First-principles data

| crystal | symmetry | system | method | remark | result | experimental value |
|---|---|---|---|---|---|---|
| VZr2NbO8 | I-4 | - | PBE0+D3(BJ)-ATM | - | total magnetic moment per atom 0.17 μB per atom | - |
| GeSb2Se4 | R3m | - | DFT (r2SCAN) | doubtful | electron effective mass m* 0.19 mₑ | - |
| SrIrP | P213 | As substituting for P, 12.5% As | DFT (PBEsol) | - | density of states within about 0.4 eV of the Fermi energy 0.250 states/eV per atom | - |
| fcc palladium | - | neutral C interstitial (C_i), 27-site supercell, all Δμ = 0 relative to the elemental phases | PET-MAD-S 1.6 (machine-learned potential) | - | formation enthalpy 0.58 eV | - |
| CuSn3O4 | P4mm | Ga substituting for Sn (site 3 of 3), 1 in 12 | rev-vdW-DF2 | - | density of states within about 0.4 eV of the Fermi energy 0.122 states/eV per atom | - |
| ordered Sc0.8In0.2N | R-3m | - | DFT-LDA | - | calculated largest energy gap near the Fermi level 0.376 eV; calculated highest occupied to lowest unoccupied eigenvalue gap 0.376 eV | - |
| Ge5SiP6 | Cm | sheet, 1 layer | HSE06@PBE | - | E_vac − E_VBM 6.00 eV | - |
| In3GaTe2Se2 | Cm | sheet, 2 monolayers | r²SCAN+D4 | doubtful | E_vac − E_VBM 5.39 eV | - |
| VNi3Te8 | C2/m | sheet, 1L | PET-OMat-S (machine-learned potential) | doubtful: it includes the strain energy of another functional's geometry | formation energy per atom -0.18 eV/atom | - |
| BaSrBiCl | P4/mmm | (110) surface, 9.9 Å film | DFT (r2SCAN) | - | E_vac − E_VBM 3.26 eV | - |
| zirconium nitride (ZrN) | P63/mmc | neutral H interstitial (H_i), 36-atom cell, Zr-rich growth conditions | DFT-LDA | doubtful: it includes the strain energy of another functional's geometry | formation enthalpy 0.14 eV | - |
| titanium monoxide (TiO) | P-6m2 | - | MACE-MPA-0 (machine-learned potential) | - | formation energy per atom -2.45 eV/atom | TiO (phase not stated): formation enthalpy = -520 kJ/mol |
| TaMo | Cmmm | (100)-oriented surface, d_slab = 11.3 Å | DFT (r2SCAN) | - | WF 3.83 eV | - |
| TaPbS2 | P63/mmc | (11-20)-oriented surface, d_slab = 6.6 Å | MACE-MPA-0 (machine-learned potential) | - | specific surface energy 0.98 J m⁻² | - |
| ordered Cd0.75Zn0.25Se | P3m1 | (11-20)-oriented surface, d_slab = 6.3 Å | HSE06@PBE | - | calculated direct gap Eg,dir 2.696 eV | - |
| δ-AuSn | P63/mmc | (10-10) surface, 11.3 Å film | PET-OMat-S (machine-learned potential) | - | specific surface energy 0.54 J m⁻² | - |
| SiGe | Pmna | (100) surface, 4.0 Å film, hydrogen-capped | DFT (PBE) | - | electron affinity χ 3.02 eV | - |
| ordered Mg0.5Zn0.5O | P-4m2 | - | DFT (PBEsol) | - | C44 69.44 GPa; Hill-averaged Poisson ratio 0.356; polycrystalline longitudinal sound velocity 6.657 km/s; transverse sound velocity vt of the polycrystalline aggregate 3.150 km/s; Debye temperature from elastic constants 462.9 K | - |
| BaCu3O4 | Cmmm | neutral Cu vacancy (V_Cu) (site 2 of 2), 32-site supercell, all Δμ = 0 relative to the elemental phases | DFT-LDA | doubtful | formation enthalpy 1.27 eV | - |
| Cd3S2Se | P3m1 | neutral Ne interstitial, 54-atom cell | PBE0@PBE | - | calculated largest energy gap near the Fermi level 2.380 eV; calculated highest occupied to lowest unoccupied eigenvalue gap 2.380 eV | - |
| CoNi3H4 | Pm-3m | - | vdW-DF-cx | doubtful: it includes the strain energy of another functional's geometry | ΔE_mix vs. Fm-3m NiH and Fm-3m CoH 28.79 meV atom⁻¹ | - |
| InGaAlSb3 | Cm | - | MACE-MPA-0 (machine-learned potential) | - | cell volume per atom 31.8 Å³/atom | - |
| In4Al2N4AsP | Cm | - | MS2 | doubtful: it includes the strain energy of another functional's geometry | formation energy per atom -0.24 eV/atom | - |
| ZrSiC2 | P3m1 | - | DFT (PBEsol) | - | a-axis length 3.305 Å; c lattice constant 16.72 Å | - |
| VNbO4 | I41md | (110)-oriented surface, d_slab = 4.7 Å | DFT (r2SCAN) | - | E_vac − E_VBM 5.63 eV | - |
| Au3Y3Se4S2 | R3 | - | DFT (PBEsol) | doubtful: it includes the strain energy of another functional's geometry | formation energy per atom -1.04 eV/atom | - |
| ZrMoIr2Si2 | Pmn21 | Pt incorporated on the Ir sublattice (Pt_Ir) (site 1 of 2), 1 out of 8 | DFT (r2SCAN) | - | a-axis length 3.798 Å; unit-cell parameter b 6.483 Å; c lattice constant 7.344 Å; average bond length at the dopant site (4 nearest neighbors) 2.468 Å; relative change in volume per atom 0.244 % | - |
| L11 NiCu | R-3m | (11-20)-oriented surface, d_slab = 4.9 Å | DFT (PBE) | doubtful | density of states within about 0.2 eV of the Fermi energy 1.351 states/eV per atom | - |
| TiSnS3Se | P3m1 | Br substituting for Se, 1 in 4 | PBE+D3(BJ) | - | calculated highest occupied to lowest unoccupied eigenvalue gap 0.000 eV | - |
| WMo2 | Fmmm | - | DFT (PBEsol) | - | density of states within about 0.2 eV of the Fermi energy 0.569 states/eV per atom; mean carrier speed at the Fermi energy 7.399 10⁵ m/s | - |
| Mg2GeSiN4 | Pc | - | hybrid DFT (HSE06) | - | calculated largest energy gap near the Fermi level 4.816 eV; calculated highest occupied to lowest unoccupied eigenvalue gap 4.816 eV | - |
| Ni2HfTiO6 | R3 | Sb substituting for Ni (site 2 of 2), 1 in 8 | DFT (PBE) | - | a-axis length 5.261 Å; c lattice constant 14.16 Å; average bond length at the dopant site (6 nearest neighbors) 2.261 Å; relative change in volume per atom 4.120 % | - |